Computed values

* ReSSe (R3m): rev-vdW-DF2 bulk modulus 48 GPa
* ordered AlP<sub>0.5</sub>As<sub>0.5</sub> (P2<sub>1</sub>3, cubic): GGA-PBE bulk modulus 72 GPa
* Pb3Si5 (P3m1): PET-MAD-S 1.6 (machine-learned potential) bulk modulus 37 GPa
* InGa5Sb6 (R3): SevenNet-0 (machine-learned potential) bulk modulus 39 GPa
* ordered In<sub>0.5</sub>Al<sub>0.25</sub>Ga<sub>0.25</sub>Sb<sub>0.75</sub>As<sub>0.25</sub> (Amm2, orthorhombic): GGA-PBEsol bulk modulus 50 GPa
* Zn<sub>2</sub>PbO<sub>4</sub> (Fd-3m, cubic): SevenNet-0+D3(BJ) (machine-learned potential) bulk modulus 138 GPa
* ordered Cd<sub>0.5</sub>Zn<sub>0.5</sub>S<sub>0.75</sub>Te<sub>0.25</sub> (P3m1, trigonal): Stillinger-Weber (force field) bulk modulus 84 GPa
* ordered Sn<sub>0.25</sub>Ge<sub>0.5</sub>Si<sub>0.25</sub>O<sub>2</sub> (Pm, monoclinic): MACE-MPA-0 (machine-learned potential) bulk modulus 212 GPa